DFT results

Within PET-OMat-S+D3(BJ) (machine-learned potential), ordered SnS₁.₅Se₀.₅ (space group P2₁/m) ((001) in-plane biaxial strain of -2.25%, no out-of-plane cell relaxation) is found to have a strain energy Es of 11.99 meV atom⁻¹ and a mean in-plane stress σ∥ (positive = tensile) of -3.823 GPa. Within SevenNet-l3i5 (machine-learned potential), TiTa₂Nb₂N₅ (space group C2/m) is found to have a G_Hill of 96.20 GPa and a Hill Young's modulus EH of 261.5 GPa. LaMn7O12 (space group C2/m) was studied in PBE+U, where its V/N equals 10.9 Å^3/atom. Within PBE+D3(BJ), HfSnS4 (space group P-3m1) (+1% uniaxial strain along [11-20]) is found to have a V/N of 22.3 Å^3/atom. MnMg (space group Pm3̄m) was studied in PBEsol (remark: not the ground state), where its maximum atom-resolved spin moment equals 3.189 Bohr magnetons. Within SevenNet-l3i5 (machine-learned potential), MgZn₂Se₃ (space group Imm2) is found to have a bulk elastic modulus of 51 GPa. Within PBE, a 2D sheet of WS₂ (tungsten disulfide) (uniaxial strain of +1.5% parallel to the shortest primitive vector) is found to have an in-plane strain perpendicular to the loading direction of -0.212 %. Within LDA, a 2D sheet of ordered NbMo₀.₅W₀.₅S₄ (in-plane strain: +1%, biaxial) is found to have a vacuum work function of 6.09 eV. CoZnO₂ (space group P3m1) ((0001) plane strained biaxially by +1.5%) was studied in PBEsol (remark: not the ground state), where its calculated bandgap equals 0.00 eV. ordered Pd₂Ge₀.₅Sn₀.₅ (space group P6̄m2) was studied in PBE+rVV10L, where its electronic density of states near the Fermi level (within about 0.2 eV) equals 0.463 states/eV per atom. Lu2Zn17 (space group R-3m) (+0.8% biaxial strain in the (0001) plane) was studied in PBEsol, where its strain perpendicular to the (0001) plane equals -0.431 %. CuCd (space group Pm3̄m) ((001) plane strained biaxially by +0.5%) was studied in PET-OMat-S (machine-learned potential), where its V/N equals 16.3 Å^3/atom. Within PET-OMat-S (machine-learned potential), zincblende Si₀.₅Ge₀.₅ is found to have a G_Hill of 53.24 GPa, a Hill Young's modulus EH of 128.3 GPa, a C11 of 125.0 GPa, a C12 of 46.10 GPa and a C44 of 65.08 GPa. Within PBE, CsCl-type TiRu (+2% axial strain in the [001] direction) is found to have an electronic density of states near the Fermi level (within about 0.2 eV) of 0.276 states/eV per atom, an average electron speed at the Fermi level of 6.221 10⁵ m/s, a strain energy Es of 5.348 meV atom⁻¹ and a uniaxial normal stress (compression negative) of 6.362 GPa. Mo₅As₄ (space group I4/m) (+2.25% [100]/[001] shear strain) was studied in PBEsol, where its mean nearest-neighbour distance equals 2.510 Å, its minimum first-shell coordination distance d_min of Mo equals 2.479 Å and its largest Mo–ligand distance in the first coordination shell equals 2.795 Å. Sn₂MgO₃ (space group P4/nmm) ((001) plane strained biaxially by -1.5%) was studied in rev-vdW-DF2, where its strain perpendicular to the (001) plane equals 1.433 %. CuCoPtNi (space group Pmmm) ((100) plane strained biaxially by -1.5%) was studied in LDA, where its lattice parameter a equals 3.627 Å, its lattice parameter b equals 3.538 Å, its length of lattice vector c equals 3.560 Å, its crystal density equals 13.67 g cm⁻³, its mean nearest-neighbour distance equals 2.510 Å and its minimum first-shell coordination distance d_min of Ni equals 2.510 Å. Within WC, PtNiSi₂ (space group Pmc2₁) (-1% axial strain in the [010] direction) (remark: doubtful: it includes the strain energy of another functional's geometry) is found to have a strain energy Es of -0.653 meV atom⁻¹. cristobalite-like boron phosphate was studied in r²SCAN, where its C33 equals 177.8 GPa, its C44 equals 70.39 GPa, its Poisson's ratio νH in the Hill approximation equals 0.118, its longitudinal sound velocity vl (polycrystalline) equals 7.386 km s⁻¹, its polycrystalline transverse sound velocity equals 4.860 km s⁻¹ and its elastic-constant Debye temperature TD equals 723.3 K. Ti₂TaN₃ (space group Immm) was studied in PBEsol, where its crystal density equals 9.060 g cm⁻³, its mean nearest-neighbour distance equals 2.113 Å, its lattice parameter a equals 3.015 Å, its lattice parameter b equals 4.270 Å, its length of lattice vector c equals 9.073 Å and its ⟨d⟩ from the Ta site to its 6 NNs equals 2.151 Å. Within PBE, MgCo₇O₈ (space group P3m1) (-0.75% axial strain in the [0001] direction) (remark: not the ground state) is found to have a mean transverse strain ε_trans of 0.262 %. Within vdW-DF-cx, KHgCl₃ (space group Pm3̄m) (remark: without LO-TO splitting) is found to have a highest phonon wavenumber at q = 0 (without LO–TO splitting) of 278 cm⁻¹. TiMo₃N₄ (space group P2/m) ((001) plane strained biaxially by +0.8%) was studied in r²SCAN, where its electronic density of states near the Fermi level (within about 0.2 eV) equals 0.430 states/eV per atom, its strain energy Es equals 2.380 meV atom⁻¹ and its mean in-plane stress σ∥ (positive = tensile) equals 5.072 GPa. Within PBE, PtNiGa2 (space group P4/mmm) (+2.4% biaxial strain in the (001) plane) is found to have a calculated bandgap of 0.00 eV.